Computed values

With MVS, we obtain for V_Sc[0] (3-fold site) in Sc4P3Te (P6_3/mmc) (48-atom simulation cell) a density of states N(E) averaged over approximately E_F ± 0.4 eV of 0.200 states/eV per atom.

Calculations on Cu3Au5 (Amm2) with DFT-r2SCAN yield a density of states N(E) averaged over approximately E_F ± 0.4 eV of 0.288 states/eV per atom.

With DFT-HSE06, we obtain for Si_Al (3-fold site) in PdAl3 (P2_1/m) (1/36 substitution) a density of states N(E) averaged over approximately E_F ± 0.4 eV of 0.218 states/eV per atom.

With DFT-HSE06, we obtain for Zr substituting for Ta (site 1 of 2) in TaIr3 (R-3m) (1 in 12) a density of states N(E) averaged over approximately E_F ± 0.4 eV of 0.297 states/eV per atom.